Computed values

Compound	Space group	Case	Method	Remark	Result	measured
Sc2TiRh5B2	P4/mbm	P substituting for B, 1 in 8	r2SCAN+SOC	-	DOS near E_F (about ±0.4 eV) 0.297 states/eV per atom	-
hafnium diantimonide	Pnnm	-	SG4	-	calculated E_g 0.00 eV	-
ordered HgSe0.5Te0.5	I-42m	-	PET-OMAD-S (machine-learned potential)	-	ΔH_f -0.16 eV/atom	-
Ga3PAsSb	Pm	Sn substituting for Ga (site 6 of 6), 1 in 12	HSE	doubtful: it includes the strain energy of another functional's geometry	ΔE_sub 1.64 eV	-
Zr2Ta2WC5	C2/m	neutral Zr vacancy, 30-atom cell	HSE12s	-	DOS near E_F (about ±0.4 eV) 0.214 states/eV per atom	-
SrMgSe2	R-3m	-	GGA-PBEsol	-	elastic modulus C13 35.17 GPa; elastic modulus C33 93.61 GPa; elastic modulus C44 34.85 GPa; ν_VRH 0.263; longitudinal wave velocity of the polycrystalline aggregate 4.559 km s⁻¹; isotropic aggregate V_S 2.587 km s⁻¹	-
ordered Ta0.25Nb0.75Ni	I4mm	-	MACE-MPA-0 (machine-learned potential)	-	isotropic aggregate V_S 2.292 km s⁻¹; elastic-constant Debye temperature T_D 314.2 K	-
cadmium mercury zinc sulfide (CdHgZn2S4)	Pm	copper substitutional on cadmium (Cu_Cd), site fraction 1/4	HSE	doubtful: it includes the strain energy of another functional's geometry	ΔE_sub 1.41 eV	-
MgCd4S2Te3	R3m	zinc substitutional on cadmium (Zn_Cd) (site 3 of 4), doped with 8.33% zinc	HSE	-	unit-cell parameter a 4.406 angstrom; cell parameter along the c axis 54.13 angstrom; average distance from the impurity site to the 4 nearest atoms 2.536 angstrom; relative change in mean atomic volume -1.359 %	-
manganese metal	I-43m	-	r²SCAN	doubtful	DOS near E_F (about ±0.4 eV) 0.838 states/eV per atom; DOS spin polarization near E_F -6.40 %; maximum local spin moment 4.246 Bohr magnetons	ordered moment 0.5 μB (α (A12), for Mn, 24g2 site)
Ti2RuAu intermetallic	P4/mmm	tantalum substitutional on titanium (Ta_Ti), site fraction 1/16	SevenNet-l3i5 (machine-learned potential)	-	ΔE_sub 0.71 eV	-
BaAg2Sn2 intermetallic	I4/mmm	(100) surface plane, 9.6 Å thick film	HSE	doubtful: it includes the strain energy of another functional's geometry	surface energy γ 0.71 J/m²	-
Ti5WCo4	P4/mmm	(110) surface, 8.5 Å film	r2SCAN+rVV10	-	surface energy γ 2.43 J/m²	-
ordered Sn0.25Ge0.5625Si0.1875	P1	phosphorus substitutional on germanium (P_Ge) (site 7 of 9), site fraction 1/18	GGA-PBEsol	doubtful	ΔE_sub 0.14 eV	-
copper thiophosphate	Pmn21	antimony substitutional on sulfur (Sb_S) (site 1 of 3), site fraction 1/16	r2SCANh	-	calculated energy of the lowest unoccupied state relative to the highest occupied state 0.613 eV; total spin magnetic moment of the cell 1 Bohr magnetons; maximum local spin moment 0.202 Bohr magnetons	-
ordered Hf0.4Zr0.6N	I4/mmm	-	r²SCAN	-	DOS near E_F (about ±0.2 eV) 0.316 states/eV per atom	-
CdSbO2Cl	P21/m	-	HISS+SOC	-	electron effective mass m* 0.63 m_e	-
Ba2Ir2Al7In intermetallic	P2/m	-	HISS	-	cell volume per atom 21.8 Å³/atom	-
(11-20)-oriented Ga4BAs3Sb2 surface	R3m	8.0 Å thick film	r²SCAN	-	⟨d_NN⟩ 2.386 angstrom; slab thickness between the outermost nuclei 7.174 angstrom; min. internuclear distance 2.253 angstrom	-
Cs3RbCd2Pb2 intermetallic	Pm	thallium substitutional on lead (Tl_Pb) (site 2 of 2), site fraction 1/8	GGA-PBEsol	-	ΔE_sub 0.67 eV	-
La8Sb4AsS3	C2/m	-	MACE-MPA-0 (machine-learned potential)	-	isotropic aggregate V_S 2.377 km s⁻¹; elastic-constant Debye temperature T_D 251.1 K	-
BaCaMg intermetallic	C2/m	zirconium substitutional on calcium (Zr_Ca), site fraction 1/12	GGA-PBEsol	-	ΔE_sub 1.56 eV	-
Sr2Au4Ge3Sb	C222	Ca substituting for Sr, 1 in 6	r²SCAN	-	DOS near E_F (about ±0.4 eV) 0.355 states/eV per atom	-
V8Ru intermetallic	I4/mmm	(110) surface plane, 12.6 Å thick film	r²SCAN	-	surface energy γ 2.95 J/m²	-
strontium zirconium lead oxide (Sr2ZrPbO6)	P21/c	tantalum substitutional on zirconium (Ta_Zr), site fraction 1/4	vdW-DF3-opt1	doubtful: it includes the strain energy of another functional's geometry	ΔE_sub 0.75 eV	-
SnAt2	P63mc	two-dimensional (2D) nanosheet, 2 ML	r²SCAN	-	electron effective mass m* 0.19 m_e	-
(11-20)-oriented Zr3NbC2N2 surface	P-6m2	6.3 Å thick film	HISS	-	DOS near E_F (about ±0.2 eV) 0.415 states/eV per atom	-
theta-TaN	P-6m2	Mo substituting for Ta, 1 in 18	HSE12s	-	DOS near E_F (about ±0.4 eV) 0.068 states/eV per atom	-
ordered InTe0.5Se0.5	Cm	-	HSE06+D3	-	cell volume per atom 31.4 Å³/atom	-
Y2PdGa7 intermetallic	P-4m2	-	HSEsol	-	DOS near E_F (about ±0.4 eV) 0.249 states/eV per atom	-
calcium copper oxide (CaCuO2)	P4/mmm	tungsten substitutional on copper (W_Cu), site fraction 1/8	HSE	-	DOS near E_F (about ±0.4 eV) 0.127 states/eV per atom	-
Sr5Si4	C2/m	-	r²SCAN	-	DOS near E_F (about ±0.2 eV) 0.343 states/eV per atom	-